According to r2SCAN, with a whole hole, Hf2 N1 O1 (space group R-3m) (element: N, hole: whole) has a first inflection of the N K edge with a whole hole of 398.7 eV, a first peak of the N K edge with a whole hole of 400.33 eV, a cross-section at the first peak of the N K edge with a whole hole of 1.988 Mb and a tallest peak of the N K edge with a whole hole of 400.3 eV.